Simulation summary

[DFT-r2SCAN] copper [No. 225], pair of substitutional tantalum (replacing copper) and interstitial boron atoms, supercell size: 108 sites (remark: not checked against measurements; the lone B has another site of nearly the same energy; only an order of magnitude, with no vibrational entropy): log10 of the equilibrium association constant K = [XY]/([X][Y]) in dilute solution at 100 °C (pair and free-solute concentrations per host atom) = 6.9, log10 of the equilibrium association constant K = [XY]/([X][Y]) in dilute solution at 400 °C (pair and free-solute concentrations per host atom) = 4.2
[DFT-r2SCAN] aluminium [No. 225], Ti-S complex (substitutional Ti and off-center substitutional S on two Al sites), supercell size: 108 sites (remark: not checked against measurements; may include binding to the vacancy beside S; the interaction reaches far, so further shells and periodic images may matter; only an order of magnitude, with no vibrational entropy): log10 of the equilibrium association constant K = [XY]/([X][Y]) in dilute solution at 100 °C (pair and free-solute concentrations per host atom) = 4.0, log10 of the equilibrium association constant K = [XY]/([X][Y]) in dilute solution at 400 °C (pair and free-solute concentrations per host atom) = 2.7